First-principles data

| formula | space group | functional | result |
|---|---|---|---|
| Rh4PdGa3 | P4/mmm | DFT-r2SCAN | average Bader volume of Rh 15.8 Å3; average Bader volume of Pd 14.7 Å3; average Bader volume of Ga 10.9 Å3 |
| Pd13Te3 | Fd-3m | DFT-r2SCAN | average Bader volume of Pd 16.0 Å3; average Bader volume of Te 17.8 Å3 |
| copper manganese arsenide | Pnma | DFT-r2SCAN | average Bader volume of Mn 12.3 Å3; average Bader volume of Cu 12.4 Å3; average Bader volume of As 20.8 Å3 |
| brownmillerite Sr2Fe2O5 | Pbcm | r²SCAN+U | average Bader volume of Sr 16.1 Å3; average Bader volume of Fe 9.1 Å3; average Bader volume of O 14.4 Å3 |
| TaFeIr2 | P4/mmm | DFT-r2SCAN | average Bader volume of Ta 11.7 Å3; average Bader volume of Fe 10.4 Å3; average Bader volume of Ir 17.8 Å3 |
| Ag2Sn3Se6 | C2/m | DFT-r2SCAN | average Bader volume of Ag 19.2 Å3; average Bader volume of Sn 19.0 Å3; average Bader volume of Se 28.8 Å3 |
| C15H15F3O | P21 | r²SCAN+rVV10 | average Bader volume of C 9.8 Å3; average Bader volume of H 6.6 Å3; average Bader volume of O 14.3 Å3; average Bader volume of F 15.4 Å3 |
| YCu2GeSi | I4mm | DFT-r2SCAN | average Bader volume of Y 15.2 Å3; average Bader volume of Cu 14.1 Å3; average Bader volume of Ge 19.9 Å3; average Bader volume of Si 17.2 Å3 |
| Mg3Ag7Ga2 | I4/mmm | DFT-r2SCAN | average Bader volume of Mg 6.0 Å3; average Bader volume of Ag 21.6 Å3; average Bader volume of Ga 18.9 Å3 |
| ScFe4Sb12 | Im-3 | DFT-r2SCAN | average Bader volume of Sc 14.5 Å3; average Bader volume of Fe 13.3 Å3; average Bader volume of Sb 26.4 Å3 |
| CaPd3O6 | Cmmm | DFT-r2SCAN | average Bader volume of Ca 11.0 Å3; average Bader volume of Pd 12.9 Å3; average Bader volume of O 11.1 Å3 |
| AgPtPuO6 | P-31c | DFT-r2SCAN | average Bader volume of Ag 16.7 Å3; average Bader volume of Pt 12.6 Å3; average Bader volume of Pu 13.5 Å3; average Bader volume of O 13.1 Å3 |
| Hf4GaC2Te | P-6m2 | DFT-r2SCAN | average Bader volume of Hf 13.5 Å3; average Bader volume of Ga 24.9 Å3; average Bader volume of C 14.7 Å3; average Bader volume of Te 26.6 Å3 |
| Ag2MnO2(PO4) | C2/m | r²SCAN+U | average Bader volume of Ag 17.0 Å3; average Bader volume of Mn 6.9 Å3; average Bader volume of P 2.8 Å3; average Bader volume of O 12.7 Å3 |
| Ag4Au3Ga | Immm | DFT-r2SCAN | average Bader volume of Ag 16.5 Å3; average Bader volume of Au 19.3 Å3; average Bader volume of Ga 14.2 Å3 |
| Cu2ZnO4 | Pbcm | DFT-r2SCAN | average Bader volume of Cu 8.5 Å3; average Bader volume of Zn 8.7 Å3; average Bader volume of O 10.6 Å3 |